monoclinic Fe3Co2Ni7 (#5), (001) face, 18.1 Å thin film by BEEF-vdW → net magnetization 1.31 Bohr magnetons per atom